DFT results

Formula; Symmetry; Case; Method; Remark; Highest thermodynamically stable charge state [e]
monoclinic HfO2; P21/c; Mg on Hf's site next to interstitial F; HSE06; "Mg_Hf–F_i(-1) can rearrange into a lower defect; Mg_Hf–F_i can rearrange into a lower defect; shallow levels aren't counted"; -1